Simulation summary

F-doped silicon oxide (SiOF) with 7 at.% F (amorphous Si36F8O68 model), reaction Si-O + HBr → Si-Br + H-O of one molecule with one Si-O bond, at one 1.59 Å bond picked as typical, with the attacked Si bonded to 1 F and 3 O, and the leaving O to 2 Si at an angle of 153° to the bond | PBE0-D3(BJ) on r2SCAN+rVV10 geometries (remark: the glass is a bond-switching model) | computed Eg(Γ) before the molecule arrives 8.41 eV | computed Γ-point electronic gap of the cell in the initial state (molecule in place, not yet reacted) 7.07 eV
borophosphosilicate glass with three B and two P to 14 Si (modelled as Si28B6P4O75), reaction B-O + CH3OH → B-OCH3 + H-O of one molecule with one B-O bond, at one 1.37 Å bond picked for a low transition state, with the attacked B bonded to 3 O, and the leaving O to 1 B and 1 Si at an angle of 125° to the bond | PBE0-D3(BJ) on r2SCAN+rVV10 geometries (remark: the glass is a bond-switching model) | computed Eg(Γ) before the molecule arrives 7.73 eV | computed Γ-point electronic gap of the cell in the initial state (molecule in place, not yet reacted) 7.74 eV | computed zone-centre energy gap of the cell at the reaction's saddle point 7.80 eV | computed Γ-point band gap of the product supercell 7.47 eV
amorphous SrTiO3 network, reaction Ti-O + HF → Ti-F + H-O of one molecule with one Ti-O bond, one reaction site chosen for a low transition state: 1.8 Å bond, attacked Ti 5-fold coordinated by O, leaving O linked to 1 Ti and 3 Sr, making angles of 100°, 100° and 106° with the bond | PBE0-D3(BJ) on r2SCAN+rVV10 geometries (remark: a learned potential made the glass) | computed Eg(Γ) before the molecule arrives 5.65 eV
amorphous ZnSnO3 network, reaction Zn-O + HF → Zn-F + H-O of one molecule with one Zn-O bond, at one 2 Å bond picked for a low transition state and for a low product, with the attacked Zn bonded to 4 O, and the leaving O to 1 Zn and 2 Sn at angles of 102° and 117° to the bond | PBE0-D3(BJ) on r2SCAN+rVV10 geometries (remark: a learned potential made the glass; the molecule falls apart with no barrier; the attacked bond doesn't fully break) | computed Γ-point band gap of the product supercell 3.31 eV